Ti3Mo3Ga4 (Amm2); r²SCAN (remark: doubtful: it includes the strain energy of another functional's geometry); energy of formation -0.35 eV per atom
trigonal ordered Ta$_{0.5}$Nb$_{0.5}$C (P3m1, trigonal); DFT-LDA (remark: doubtful: it includes the strain energy of another functional's geometry); energy of formation -0.68 eV per atom
trigonal TiTaNbC$_{3}$ (P-3m1, trigonal), P-3m1-ordered, unlike-pair fraction 0%; SevenNet-0 (machine-learned potential); energy of formation -0.72 eV per atom
hexagonal NaO (P6$_{3}$/mmc, hexagonal); PBEsol+D3(BJ) (remark: doubtful: it includes the strain energy of another functional's geometry); energy of formation -0.48 eV per atom [experiment: Na2O2 (P-62m): formation enthalpy -510.9 kJ/mol (298 K)]
trigonal ordered In$_{0.25}$Ga$_{0.75}$Te (P3m1, trigonal); r²SCAN+D3(BJ); energy of formation -0.41 eV per atom
rhombohedral SnPbSSe (R3m, rhombohedral); r²SCAN; energy of formation -0.53 eV per atom
orthorhombic ordered Zr$_{0.5}$Hf$_{0.5}$O$_{2}$ (Pmmn, orthorhombic); r²SCAN; energy of formation -3.83 eV per atom
tetragonal NiW (P4/mmm, tetragonal); DFT-LDA; energy of formation 0.03 eV per atom
CdCoO2 (P4/mmm); RPBE (remark: not the ground state; doubtful: it includes the strain energy of another functional's geometry); energy of formation -0.48 eV per atom
trigonal MgZn$_{5}$O$_{6}$ (P3m1, trigonal); SevenNet-0 (machine-learned potential); energy of formation -1.67 eV per atom
orthorhombic AgNiPdSn (Amm2, orthorhombic); vdW-DF-cx; energy of formation -0.16 eV per atom
cubic Zr$_{3}$N$_{4}$ (I-43d, cubic); GGA-PBEsol; energy of formation -1.46 eV per atom